AgGaNb2S5 (#6); r²SCAN+rVV10; ΔH_f: -1.0 eV/atom
BaPt3Zn2P2 (#164); DFT (r2SCAN); ΔH_f: -0.7 eV/atom
BaMnTaO5 (#123); r²SCAN+U; ΔH_f: -2.7 eV/atom
TaPd2Se4 (#55); r²SCAN+rVV10; ΔH_f: -0.6 eV/atom
Al4Ge3 (#115); DFT (r2SCAN); ΔH_f: 0.0 eV/atom
Li2MoTe3 (#28); DFT (r2SCAN); ΔH_f: -0.7 eV/atom
Ag3Cu4O8 (#2); DFT (r2SCAN); ΔH_f: -0.5 eV/atom
Ru2IrO7 (#14); r²SCAN+rVV10; ΔH_f: -1.0 eV/atom
KBa2RuNb2O9 (#194); DFT (r2SCAN); ΔH_f: -2.7 eV/atom
Hf3Tc4Zn (P4/mmm); DFT (r2SCAN); ΔH_f: -0.3 eV/atom
BaV4O10·4H2O (#2); r²SCAN+U; ΔH_f: -1.9 eV/atom
Pt2CrO7 (Pm); r²SCAN+rVV10; ΔH_f: -1.0 eV/atom
Ge2IrO6 (P-3m1); DFT (r2SCAN); ΔH_f: -1.3 eV/atom
MnScAlSe4 (#156); r²SCAN+rVV10; ΔH_f: -1.2 eV/atom
Ni2In2O5 (C2/c); r²SCAN+U; ΔH_f: -1.6 eV/atom
ThCo (#141); DFT (r2SCAN); ΔH_f: -0.2 eV/atom
TaNb2Se5 (#20); r²SCAN+rVV10; ΔH_f: -1.0 eV/atom
BaLa2Mn3N6 (C2); DFT (r2SCAN); ΔH_f: -1.0 eV/atom
CoAl3O6 (R-3); DFT (r2SCAN); ΔH_f: -2.8 eV/atom
Bi2AlO5 (#15); r²SCAN+rVV10; ΔH_f: -1.9 eV/atom
ScHf2ZrTaC5 (R3m); DFT (r2SCAN); ΔH_f: -0.9 eV/atom
BiSc3O6 (#146), no spin; r²SCAN+rVV10; ΔH_f: -3.2 eV/atom
Cu4Fe2O5 (#7); r²SCANh; ΔH_f: -1.0 eV/atom
NaAlVO4F (#15); r²SCAN+rVV10; ΔH_f: -3.0 eV/atom
Rh4SbTe3 (#194); DFT (r2SCAN); ΔH_f: -0.4 eV/atom
Ca4MgPdSi2 (#140); DFT-PBEsol; ΔH_f: -0.5 eV/atom
LaScN2 (#129); DFT (r2SCAN); ΔH_f: -1.7 eV/atom
ZnNiBO4 (#62); r²SCAN+U; ΔH_f: -1.8 eV/atom
cupric fluoride (#141); DFT (r2SCAN); ΔH_f: -1.8 eV/atom [observed: CuF2 (P21/c): formation enthalpy = -542.7 kJ/mol (298 K)]
VRh (#221); r²SCAN+rVV10; ΔH_f: -0.3 eV/atom
HgCdTe2 (R-3m); r²SCAN+rVV10; ΔH_f: -0.2 eV/atom
BiIrO3 (#15); r²SCAN+rVV10; ΔH_f: -1.0 eV/atom